Formula	Space group	Functional	Hole mass (along b) [m_e]
Ba4FeNbO8	P21/c	r²SCAN+U	4.6